DFT results

Al1 Ga1 In2 O8 Zn2 in C2/m / PBE+D3 (remark: doubtful: it includes the strain energy of another functional's geometry) / energy of mixing ΔE_mix (reference states: Zn₂GaAl₃O₈ and Zn₂GaIn₃O₈, both in space group R-3m): 35.25 meV/atom